Calculations on Co on B's site in BN in F-43m (charge 0, spin 1, about Cs symmetry, nucleus: B with 4 N at 1.55 to 1.58 Å, 2.59 Å from the atom with the most spin, mean of 2 alike) with DFT-HSE06 (remark: in a test radical the isotropic part was over 25% off the all-electron value) yield a principal ¹¹B hyperfine coupling constant of smallest magnitude of 0.59 MHz, a middle ¹¹B hyperfine tensor eigenvalue (ordered by magnitude) of 0.82 MHz, a largest-magnitude principal value of the ¹¹B hyperfine tensor of 4.50 MHz and a core-polarization correction to the ¹¹B Fermi-contact hyperfine coupling of -0.05 MHz.